First-principles data

1. amorphous Al2O3, reaction Al-O + H2 → Al-H + H-O of one molecule with one Al-O bond, lowest found in a search over such bonds: PBE0-D3(BJ) on r2SCAN+rVV10 geometries (remark: the same calculation in r2SCAN+rVV10 missed its lab check on reaction energies; a learned potential made the glass; the search is unsure in glasses with a metal; includes a lasting rearrangement of the glass) product-state energy with the free molecule plus empty glass as the zero of energy (negative = more stable) 0.26 eV
2. the reaction Ru(cyclo[CCHCHCHCHCH])* → Ru* + cyclo[CCHCHCHCHCH]* on Ru/Si-terminated CsCl-type RuSi(110): RPBE//rev-vdW-DF2 (remark: this method puts whole depositions too far uphill) reaction energy relative to isolated adsorbed species, without coadsorbate interactions 0.76 eV
3. cyclo[CCH₂CH₂CHCH(O)CH₂CH₂CH](ads) + O(ads) → cyclo[CCCH₂CH₂CH(O)CHCH₂CH₂](ads) + OH(ads) on Ir(211): rev-vdW-DF2 (remark: not checked against measurements) reaction energy relative to isolated adsorbed species, without coadsorbate interactions -0.30 eV
4. clean W(110) surface, reaction Mo(NtBu)2(NMe2)2 → Mo(NtBu)2(NMe2)* + NMe2* (Mo(NtBu)2(NMe2)2 = bis(tert-butylimido)bis(dimethylamido)molybdenum) at a full inhibitor layer of ethanol (bound by EtOH → C2H5O* + ½ H2; 6.7 per nm²), 1.48 nm² of surface per supercell: optB88-vdW//r2SCAN+rVV10 (remark: not checked against measurements; a product has no bond to the surface, and might desorb; the inhibitors move aside, over an unknown barrier) reaction energy before product desorption, relative to the separated reactants 1.26 eV
5. reaction Mo(N(CH3)2)* → Mo(CH3NCH2)* + H* on Mo/N-terminated β-Mo2N(001): optB88-vdW//rev-vdW-DF2 (remark: this method puts whole depositions too far uphill) reaction energy relative to isolated adsorbed species, without coadsorbate interactions 0.06 eV
6. decomposition step of surface-bound cyclic CH₂CH₂CH₂CH₂CHCH to cyclic CH₂CH₂CH₂CHCHCH plus adsorbed H on Ru(0001): r2SCAN+rVV10//rev-vdW-DF2 (remark: not checked against measurements) reaction energy relative to isolated adsorbed species, without coadsorbate interactions -0.72 eV
7. otherwise clean Si(001)-2×1, with one C atom just under the site, reaction SiH2Cl* → SiH2* + Cl* (decomposition of an adsorbed fragment; the group's Cl moves to a surface Si atom that is two bonds from its site, and its Si atom bonds to a surface Si atom that is two bonds from its site) at the two atoms of one dimer (Si-SiH2Cl and Si-Cl), 2.36 nm² cell: HSE06-D3(BJ)//r2SCAN+rVV10 (remark: not checked against measurements) reaction energy to the product, at the best site found -1.11 eV
8. the reaction CH2CHCCH2* + O* → CH2CHCCH* + OH* on Rh(211): rev-vdW-DF2 (remark: not checked against measurements) reaction energy relative to isolated adsorbed species, without coadsorbate interactions -0.61 eV
9. aminated (001) surface of monoclinic HfO₂ with bridging NH₂ and OH densities of 3.8 and 3.8 nm⁻², respectively, reaction N-H* + SiMe3(NMe2) → N-SiMe3* + HNMe2 (SiMe3(NMe2) = (dimethylamino)trimethylsilane), 1.06 nm² of surface per supercell: rev-vdW-DF2//r2SCAN+rVV10 (remark: not checked against measurements; the slab has a lower form) reaction energy before product desorption, relative to the separated reactants -0.52 eV, ΔEr for non-interacting reactants going to non-interacting products -0.20 eV, desorption energy E_des of the gas-phase product 0.32 eV
10. non-crystalline SiO₂ with 4.1 surface OH groups per square nanometer, reaction O-[C2H6ClSi]* + MoO2Cl2 → O-MoOCl2(O[C2H6ClSi])* at a full inhibitor layer of dichlorodimethylsilane (bound by SiMe2Cl2 + H* → SiC2H6Cl* + HCl; 2.8 per nm²), less one molecule per cell,, 1.45 nm² of surface per supercell: HSE06-D3(BJ)//r2SCAN+rVV10 (remark: not checked against measurements; one patch of a glass that a learned potential made; the slab has a lower form) reaction energy before product desorption, relative to the separated reactants -0.51 eV
11. H-transfer step from adsorbed CH₃C(CH₂)CH₃ to the Mo(110) surface, CH₃C(CH₂)CH₃* → CH₃C(CH)CH₃* + H*: r2SCAN+rVV10//rev-vdW-DF2 (remark: not checked against measurements) reaction energy relative to isolated adsorbed species, without coadsorbate interactions -0.45 eV
12. elementary reaction Ta(CH₃)₃(NH₂)Cl₂* + H* → Ta(CH₃)₂(NH₂)Cl₂* + CH₄* on ε-TaN(101̄1) with N termination: RPBE//rev-vdW-DF2 (remark: this method puts whole depositions too far uphill; a bond is so stretched that an adsorbate may be little more than its pieces; a pose with a barely broken bond is lower) reaction energy relative to isolated adsorbed species, without coadsorbate interactions -2.08 eV
13. CH₃NH₂* → CH₂NH₂* + H* on Si-terminated TiSi(210) (b < c < a): rev-vdW-DF2 (remark: not checked against measurements) reaction energy relative to isolated adsorbed species, without coadsorbate interactions 0.60 eV
14. SiH₂F(a) → SiHF(a) + H(a) on NiSi(111)-Ni/Si: rev-vdW-DF2 (remark: not checked against measurements) reaction energy relative to isolated adsorbed species, without coadsorbate interactions -0.55 eV
15. AlI₄* → AlI₃* + I* on the Al-terminated Al₃Ta(110) surface: optB88-vdW//rev-vdW-DF2 (remark: this method puts whole depositions too far uphill; a bond is so stretched that an adsorbate may be little more than its pieces) reaction energy relative to isolated adsorbed species, without coadsorbate interactions -0.70 eV
16. (0001) surface of wurtzite CoO bearing 5.7 bridging OH groups per square nanometre, representing cobalt native oxide, reaction EtOH → OEt* + H* (by O-H scission; EtOH = ethanol), 1.40 nm² of surface per supercell: optB88-vdW//r2SCAN+rVV10 (remark: not checked against measurements; this method nearly closes the oxide's gap) reaction energy before product desorption, relative to the separated reactants -1.36 eV
17. SiCl₂(a) → SiCl(a) + Cl(a) on CoSi(100)-Co/Si: RPBE//rev-vdW-DF2 (remark: not checked against measurements) reaction energy relative to isolated adsorbed species, without coadsorbate interactions -0.01 eV
18. TiN(100) at zero adsorbate coverage, etch step HF(g) → F (on 1 Ti) + H (on 1 N) (HF splitting its H-F bond, starting over Ti and N), periodic surface cell, 1.16 nm² in area: rev-vdW-DF2//r2SCAN+rVV10 (remark: not checked against measurements) reaction energy ΔEr from the isolated reactants to the product -1.08 eV
19. InGaZnO₄ (amorphous), reaction Zn-O + HF → Zn-F + H-O of one molecule with one Zn-O bond, at one 1.97 Å bond picked as typical, with the attacked Zn bonded to 5 O, and the leaving O to 1 Ga, 1 Zn and 1 In at angles of 99° and 126° to the bond: PBE0-D3(BJ) on r2SCAN+rVV10 geometries (remark: the same calculation in r2SCAN+rVV10 missed its lab check on reaction energies; a learned potential made the glass; other bonds change too; the search is unsure in glasses with a metal; the molecule falls apart with no barrier; the attacked bond doesn't fully break; includes a lasting rearrangement of the glass) product-state energy with the free molecule plus empty glass as the zero of energy (negative = more stable) 0.17 eV
20. amorphous hydrogenated silicon-rich nitride (SiN:H) with 13 atomic percent hydrogen (simulation cell Si₅₂N₅₆H₁₆), reaction Si-N + H2O → Si-OH + H-N of one molecule with one Si-N bond, at one 1.75 Å bond picked for a low transition state, with the attacked Si bonded to 3 N and 1 Si, and the leaving N to 1 H and 2 Si at angles of 109° and 123° to the bond: r2SCAN+rVV10 (remark: this method missed its lab check on reaction energies; the glass is a bond-switching model; the attacked bond doesn't fully break) product-state energy with the free molecule plus empty glass as the zero of energy (negative = more stable) -1.14 eV
21. non-crystalline Si₃N₄ with 4.3 surface NH₂ and 4.3 surface NH per square nanometer, reaction N-H* + BCl3 → N-BCl2* + HCl, 1.16 nm² of surface per supercell: rev-vdW-DF2//r2SCAN+rVV10 (remark: not checked against measurements; its edge-sharing tetrahedra may be unusually reactive; one patch of a glass that a learned potential made; the slab has a lower form) ΔEr for non-interacting reactants going to non-interacting products -0.52 eV
22. SiClI* → SiI* + Cl* on the Si-terminated NbSi₂(101̄2) surface: optB88-vdW//rev-vdW-DF2 (remark: not checked against measurements; a pose with a barely broken bond is lower) reaction energy relative to isolated adsorbed species, without coadsorbate interactions -0.80 eV
23. cyclo[CH(SiCl₂)CHCHCHCH](ads) → C5H5(ads) + SiCl₂(ads) over Si-terminated NiSi₂ (111): optB88-vdW//rev-vdW-DF2 (remark: not checked against measurements) reaction energy relative to isolated adsorbed species, without coadsorbate interactions 0.67 eV
24. surface reaction RhH(PF₃)₄(ads) + H(ads) → Rh(PF₃)₄(ads) + H₂(ads) on the Si-terminated (011) surface of MnP-type RhSi (lattice parameters b < a < c): optB88-vdW//rev-vdW-DF2 (remark: this method puts whole depositions too far uphill) reaction energy relative to isolated adsorbed species, without coadsorbate interactions -0.32 eV